First-principles data

At the vdW-DF2 level, the strontium bismuth oxide SrBi$_{2}$O$_{4}$ (C2/m, no. 12) shows a computed maximum gap around the Fermi energy of 2.698 eV and a computed E$_{gap}$ (HOMO-LUMO) of 2.698 eV. According to r2SCAN, a Si substitutional on P (site 1 of 2) in Ga$_{3}$Al$_{2}$P$_{2}$As$_{3}$ (Cm, no. 8) (substituted fraction x = 1/6) has a length of lattice vector a of 13.13 Å, a unit cell dimension b of 3.958 Å, a unit cell dimension c of 9.687 Å, an average distance from the dopant site to its 4 nearest neighbors of 2.394 Å and a per-atom volume change ΔV/V$_{0}$ of 0.705 %.